crystal; symmetry; system; method; remark; result
4H-SiC; P63mc; Al on Si's site next to Sc on Si's site, in its lowest form at each charge; r²SCAN; "the pair may not be bound; not checked against measurements"; "lowest principal value of the elastic dipole (positive if it expands the crystal) (charge -2, Fermi level at the valence band top) 18.1 eV; middle principal value of the elastic dipole (positive if it expands the crystal) (charge -2, Fermi level at the valence band top) 19.1 eV; highest principal value of the elastic dipole (positive if it expands the crystal) (charge -2, Fermi level at the valence band top) 20.9 eV"
quartz (silica); #154; N-C pair (N_O–C_O), energetically preferred configuration in each charge state; r²SCAN; "the supercell may bias an open shell's anisotropy; depends on the cell's size; not checked against measurements"; "lowest principal value of the elastic dipole (positive if it expands the crystal) (charge 0) -10.7 eV; middle principal value of the elastic dipole (positive if it expands the crystal) (charge 0) -2.2 eV; highest principal value of the elastic dipole (positive if it expands the crystal) (charge 0) 4.0 eV"
calcium fluoride; #225; vacancy-In pair (V_Ca–In_Ca), lowest-energy structure on the migration pathway; r²SCAN; not checked against measurements; "lowest principal value of the elastic dipole (positive if it expands the crystal) (charge -1, Fermi level at the valence band top) 1.7 eV; middle principal value of the elastic dipole (positive if it expands the crystal) (charge -1, Fermi level at the valence band top) 3.3 eV; highest principal value of the elastic dipole (positive if it expands the crystal) (charge -1, Fermi level at the valence band top) 3.3 eV"
β-silicon nitride; -; vacancy-Ti pair (V_N–Ti_Si), energetically preferred configuration in each charge state; HSE06; "the supercell may bias an open shell's anisotropy; not checked against measurements"; "lowest principal value of the elastic dipole (positive if it expands the crystal) (charge 0) -1.1 eV; middle principal value of the elastic dipole (positive if it expands the crystal) (charge 0) 2.6 eV; highest principal value of the elastic dipole (positive if it expands the crystal) (charge 0) 4.9 eV"
zinc-blende InP; F-43m; In on P's site, in its lowest form at each charge; HSE06; the spin is unsure; "lowest principal value of the elastic dipole (positive if it expands the crystal) (charge 0) 6.0 eV; middle principal value of the elastic dipole (positive if it expands the crystal) (charge 0) 7.2 eV; highest principal value of the elastic dipole (positive if it expands the crystal) (charge 0) 11.8 eV"
beta-Ga2O3; C2/m; Mg on Ga's site next to Zn on Ga's site, in its lowest form at each charge; r²SCAN; "the pair may not be bound; not checked against measurements"; "lowest principal value of the elastic dipole (positive if it expands the crystal) (charge -2, Fermi level at the valence band top) 6.9 eV; middle principal value of the elastic dipole (positive if it expands the crystal) (charge -2, Fermi level at the valence band top) 7.4 eV; highest principal value of the elastic dipole (positive if it expands the crystal) (charge -2, Fermi level at the valence band top) 8.0 eV"
cubic scandium oxide; -; As interstitial, lowest-energy structure on the migration pathway; PBEsol; not checked against measurements; "lowest principal value of the elastic dipole (positive if it expands the crystal) (charge -1, Fermi level at the valence band top) 15.6 eV; middle principal value of the elastic dipole (positive if it expands the crystal) (charge -1, Fermi level at the valence band top) 18.8 eV; highest principal value of the elastic dipole (positive if it expands the crystal) (charge -1, Fermi level at the valence band top) 30.9 eV"
C; Fd-3m; Be on C's site next to O on C's site, in its lowest form at each charge; r²SCAN; -; "lowest principal value of the elastic dipole (positive if it expands the crystal) (charge -2, Fermi level at the valence band top) 5.9 eV; middle principal value of the elastic dipole (positive if it expands the crystal) (charge -2, Fermi level at the valence band top) 8.3 eV; highest principal value of the elastic dipole (positive if it expands the crystal) (charge -2, Fermi level at the valence band top) 39.2 eV"
rutile tin dioxide; -; vanadium dopant on a Sn site, energetically preferred configuration in each charge state; DD-r2SCAN; not checked against measurements; "lowest principal value of the elastic dipole (positive if it expands the crystal) (charge +1, Fermi level at the valence band top) -15.2 eV; middle principal value of the elastic dipole (positive if it expands the crystal) (charge +1, Fermi level at the valence band top) -14.2 eV; highest principal value of the elastic dipole (positive if it expands the crystal) (charge +1, Fermi level at the valence band top) -7.0 eV"
zinc-blende GaP; F-43m; Zn on Ga's site next to a vacancy of Ga, in the lowest form on its migration path; HSE06; "the pair may not be bound; a rival form or path lies close; not checked against measurements"; "lowest principal value of the elastic dipole (positive if it expands the crystal) (charge -4, Fermi level at the valence band top) -5.9 eV; middle principal value of the elastic dipole (positive if it expands the crystal) (charge -4, Fermi level at the valence band top) -5.5 eV; highest principal value of the elastic dipole (positive if it expands the crystal) (charge -4, Fermi level at the valence band top) -5.1 eV"
wurtzite gallium nitride; -; Ge-Ca pair (Ge_Ga–Ca_Ga), energetically preferred configuration in each charge state; HSE06; not checked against measurements; "lowest principal value of the elastic dipole (positive if it expands the crystal) (charge +1, Fermi level at the valence band top) 9.4 eV; middle principal value of the elastic dipole (positive if it expands the crystal) (charge +1, Fermi level at the valence band top) 14.2 eV; highest principal value of the elastic dipole (positive if it expands the crystal) (charge +1, Fermi level at the valence band top) 14.5 eV"
disilicon dinitride oxide; #36; Pt interstitial, lowest-energy structure on the migration pathway; r²SCAN; "a rival form or path lies close; not checked against measurements"; "lowest principal value of the elastic dipole (positive if it expands the crystal) (charge 0) 3.3 eV; middle principal value of the elastic dipole (positive if it expands the crystal) (charge 0) 5.1 eV; highest principal value of the elastic dipole (positive if it expands the crystal) (charge 0) 7.2 eV"